Computed values

Crystal; Symmetry; System; Functional; Calculated smallest direct gap [eV]
ZrPtSe4; P2/c; +1% biaxial strain in the (100) plane; LDA; 0.307